Computed values

At the r2SCAN level, Ir [Fm-3m] (in shear on (110) along [1-10], other stresses relaxed) shows a d(Ir–Ir) (most elongated Ir–Ir bond, shear strain γ = 0%) of 2.718 Å, a d(Ir–Ir) (most elongated Ir–Ir bond, shear strain γ = 1.4%) of 2.727 Å, a d(Ir–Ir) (most elongated Ir–Ir bond, shear strain γ = 3.5%) of 2.743 Å, a d(Ir–Ir) (most elongated Ir–Ir bond, shear strain γ = 7%) of 2.770 Å and a d(Ir–Ir) (most elongated Ir–Ir bond, shear strain γ = 10.5%) of 2.799 Å.